Simulation summary

Y6NiSn2 in No. 189 / r²SCAN+SOC / electronic DOS in a window of about ±0.4 eV centered on the Fermi energy: 1.231 states/eV per atom
(0 0 1)-oriented Mg5Rh6Cu surface in No. 71, 19.4 Å thick film / r2SCAN / workfunction: 4.26 eV
Fe3CoNi in P4mm, (110) surface, 3.5 Å film / vdW-DF-C09 / workfunction: 4.48 eV
InAl5As5Sb in No. 6, neutral As on the Al site (AsAl) (site 5 of 5), supercell size: 24 atoms, reference: pure elements / optB88-vdW / ΔE_f: 2.31 eV
ScIn2AlN4 in No. 38, Ti substituting for Sc (TiSc), 1 in every 4 substituted / optB88-vdW (remark: doubtful: it includes the strain energy of another functional's geometry) / substitution energy E_sub: 0.75 eV
Lu2Ni2In, (100) slab, ca. 7 Å thick, outermost lutetium exchanged for scandium / PBEsol / average nearest-neighbor distance ⟨d_NN⟩: 2.552 angstrom / thickness excluding van der Waals radii: 5.546 angstrom / first-neighbor distance from a substitutional site to the film's host atoms: 2.484 angstrom
Ti2W3, (0001) film, about 9 Å thick ({111} on the underlying cubic axes), with Ta for the outermost Ti / v2-sregTM / workfunction: 3.74 eV
RhNi5Cu6 in No. 10 / PBEsol / lattice constant a: 4.367 angstrom / lattice parameter b: 4.982 angstrom / cell parameter along the c axis: 6.134 angstrom / ρ_calc: 9.677 g/cm³ / average nearest-neighbor distance ⟨d_NN⟩: 2.462 angstrom / ∠(a, c) of the conventional cell: 91.08 deg
In4S3Se3 in No. 6, two-dimensional structure, 2 monolayers / r²SCAN+D3(BJ)-ATM+SOC (remark: doubtful) / VBM depth below vacuum: 4.45 eV
(0 1 0)-oriented Bi3AsSe3 surface in No. 11, 6.3 Å thick film / LDA / electron affinity (EA): 4.62 eV
rock-salt TiC in Fm-3m / HSE06 / electronic DOS in a window of about ±0.4 eV centered on the Fermi energy: 0.102 states/eV per atom
Ca2Ag4Zn3Al in C222, Li substituting for Zn (8-fold site), 1 in 9 / r2SCAN / substitution energy E_sub: -0.05 eV
(0 1 0)-oriented Sc4SbBi3 surface in No. 13, 8.3 Å thick film / HISS / calculated electronic band gap: 0.00 eV
CoHfF6 in No. 225, neutral native Co interstitial (Co(i)), 32-atom host supercell / PBEsol / electronic DOS in a window of about ±0.4 eV centered on the Fermi energy: 0.611 states/eV per atom / spin polarisation in the vicinity of the Fermi level: -99.93 % / total spin moment m_s of the cell: 13 Bohr magnetons / max. atomic spin moment m_s: 2.431 Bohr magnetons
PtOF2, Se substituting for F (2-fold site) in a sheet, 1 in 16 / PBEsol (remark: doubtful) / VBM depth below vacuum: 7.21 eV
ScAu2Zn in No. 225, Y substituting for Sc (YSc), 1 in every 8 substituted / PET-MAD-S 1.6 (machine-learned potential) / substitution energy E_sub: -0.01 eV
LaRhSn2 in Cmcm, (100) surface, 4.5 Å film / r2SCAN / calculated electronic band gap: 0.00 eV
RbCuMnS2 in No. 119 / HSEsol / calculated electronic band gap: 2.22 eV
NbW2Mo in F-43m / MACE-MPA-0 (machine-learned potential) / lowest ω_opt(Γ) (< 0 if imaginary): 169.0 cm^-1
SrAl4O7 in C2/c, Ag substituting for Sr, 1 in 4 / r2SCAN / calculated largest eigenvalue gap in the neighborhood of the Fermi level: 3.754 eV / calculated energy separation between the highest filled and lowest empty states: 0.446 eV [expt.: SrAl4O7 (C2/c): optical gap 5.11 eV (powder, doped with 15% Dy3+, combustion synthesis, UV absorption)]
Li4CdN2 in C2/m / PBEsol / lattice constant a: 6.232 angstrom / lattice parameter b: 3.597 angstrom / cell parameter along the c axis: 7.119 angstrom / ρ_calc: 3.660 g/cm³ / average nearest-neighbor distance ⟨d_NN⟩: 2.042 angstrom / average distance from Cd to its 2 nearest neighbors: 2.066 angstrom
Ag2HgGeS3Se in Cm / r²SCAN+SOC / calculated smallest direct gap: 0.422 eV
HfTiZr2Ni2Si6 in No. 8 / MACE-MPA-0 (machine-learned potential) / max. Γ phonon freq. (computed cell): 401.4 cm^-1 / excess enthalpy over a mechanical mixture of Amm2 TiZrNiSi3 and Amm2 HfZrNiSi3: 15.71 meV atom⁻¹
TiSi4TaC6 in No. 156, P substituting for Si (PSi) (site 1 of 4), 1 in every 16 substituted / r²SCAN+SOC (remark: doubtful: it includes the strain energy of another functional's geometry) / substitution energy E_sub: 0.76 eV